1. fluorinated monoclinic HfO2 (001) bearing 7.6 bridge-bonded F/nm², then modified by 0.9/nm² substitutions of 2 F for an O, recoil ejection of HfF from the surface, outward-normal kick to HfF (3× Hf-O, 3× Hf-F surface bonds, Hf at −1.70 Å relative to the highest atom), 1.06 nm² cell area, 0 K, one trajectory, 16.03 eV recoil: r²SCAN molecular dynamics (remark: may be off, as the trajectory didn't conserve energy well) ΔE_pot at 341.86 fs 10.29 eV, ΔE_pot at 380.86 fs 10.12 eV
2. sinoite (Si2N2O), Co_Si center, charge 0, spin 5/2, about C1 symmetry, nucleus: N with 2 Si at 1.72 Å and 1 Co at 1.81 Å, 1.81 Å from the atom with the most spin: r²SCAN on HSE06 geometries (remark: in a test radical the isotropic part was over 25% off the all-electron value) ¹⁴N isotropic hyperfine coupling constant 9.77 MHz, axial part b of the ¹⁴N hyperfine interaction (A∥ = a_iso + 2b) -2.07 MHz
3. ZrSiO4 in I41/amd, interstitial B: hybrid DFT (HSE06) (remark: a lower state may be missing; a further charge may be stable; this method missed its lab check) upper limit of the stable charge-state range 3 e, lowest stable net charge -3 e
4. O interstitial in amorphous In-Ga-Zn-O (In:Ga:Zn = 2:1:2), charge -2, as an oxide ion, with O bonded to Zn at 1.95 Å, Zn at 1.98 Å, Ga at 2.03 Å, In at 2.29 Å: DFT (r2SCAN) (remark: a learned potential made the glass) highest harmonic LVM wavenumber of the defect in a rigid host 564 cm-1
5. clean rutile-type GeO2(110), etch step NF3(g) → F (on 1 Ge) + NF2 (on 1 O) (NF3 breaking its N-F bond), A_cell = 1.07 nm²: transition-state theory on RPBE//r²SCAN+rVV10 (remark: not checked against measurements; sensitive to the slab's thickness) log10(r/s⁻¹) for barrier crossing per vacant site from the gas at 1 Torr and 25 °C -13.0, log10(r/s⁻¹) for barrier crossing per vacant site from the gas at 1 Torr and 250 °C -6.8, log10(r/s⁻¹) for barrier crossing per vacant site from the gas at 1 Torr and 600 °C -3.4
6. an extra Ir atom in amorphous Na2Si2O5, charge +2, Fermi level at mid-gap, mean over cells' lowest sites: PBEsol on r²SCAN geometries (remark: not checked against measurements; a learned potential made the glass) solution energy with bulk iridium as the reference state 3.81 eV, solution energy relative to a free iridium atom -4.57 eV
7. a-In–Ga–Zn–O with cation ratio In:Ga:Zn = 2:1:1, Zn atom (bonded to 5 O; to 4 O without the defect; 3.00 Å from the defect) at an O vacancy with one H 3.4 Å away (charge -1; as H on metal; the missing O was bonded to 3 In and 1 Zn; the metals nearest to the vacant site are Ga at 1.6 Å, In at 1.7 Å, In at 2.4 Å, Zn at 3.0 Å and In at 3.6 Å): DFT (r2SCAN) (remark: not checked against measurements; a learned potential made the glass; metals trap two of the electrons, and in HSE06 such forms are almost never as stable as charge +1; without the cell's charged background, about 0.2 eV higher per unit of positive charge; with the core hole its sign may differ) Zn 1s binding energy shift in the initial-state approximation, relative to the Zn mean in the pristine film -0.43 eV, initial-state Zn 1s core-level binding energy shift relative to the same atom in the defect-free structure -0.26 eV
8. hydrogen-passivated (2×1) reconstruction of the silicon (001) surface, outside the reaction site, reaction SbCl3(g) → SbCl2* + Cl* (dissociative adsorption) at neighbouring atoms of two dimers in one row (bare Si and bare Si), in-plane supercell area 2.36 nm²: r²SCAN+rVV10 (remark: this method missed its lab check on barriers; no saddle was found) Ea (relative to the path's starting point) 0.00 eV
9. interstitial Ag in a-SiN:H with 20 at.% H, +1 charge state, average over supercells: RPA on r²SCAN's orbitals (remark: not checked against measurements; the glass is a bond-switching model; the guest binds to a flaw of the glass in some cells; from 1 of 4 cells) correction to the r2SCAN barrier for migrating 10 Å from the lowest-energy site 0.10 eV
10. shorted metal-ferroelectric-metal structure of Pca2_1 ZrO2(001) with Ti-terminated TiN(111) as top and bottom electrodes, 8 cation planes thick, rock-salt TiN strained to fit the film, abrupt single-domain model, polarization counted from cubic fluorite, with 1/2 O removed for each outermost cation at its top interface, polarized toward the top interface: TASK on r²SCAN+rVV10 geometries (remark: not checked against measurements; a band edge is near the Fermi level in r2SCAN+rVV10, so carriers may spill into the film; electrons in the film probably pin an interface's barrier; a band edge is near the Fermi level in r2SCAN+rVV10, so carriers may spill into the film in the reference capacitor; electrons in the film probably pin an interface's barrier in the reference capacitor) n-type Schottky barrier shift at the top interface with respect to the stoichiometric case -0.08 eV
11. a Si vacancy near the interface of HfO2/SiO2 on Si0.75Ge0.25(001) strained to Si, 1.6 Å into the Si0.75Ge0.25 from interface 4, the lower (001) face of Si0.75Ge0.25 against SiO2, at a site bonded to 4 Si: hybrid DFT (HSE06) (remark: one site in one model; shallow levels aren't counted; includes a wider rearrangement of the stack) equilibrium charge state with EF = E_VBM of Si0.75Ge0.25 0.00 e, stable charge state for the Fermi level at the Si0.75Ge0.25 conduction band minimum -1 e
12. ZnSnO3 (amorphous), reaction Sn-O + NH3 → Sn-NH2 + H-O of one molecule with one Sn-O bond, at a representative 2.06 Å Sn–O bond, with the attacked Sn coordinated by 6 O, and the leaving O by 2 Zn and 2 Sn at 91°, 98° and 104° to that bond: PBE0-D3(BJ) on r²SCAN+rVV10 geometries (remark: not checked against measurements; a learned potential made the glass; other bonds change too; the search is unsure in glasses with a metal; includes a lasting rearrangement of the glass) pre-reaction complex (PRC) formation energy from the free gas molecule and the empty glass host 1.25 eV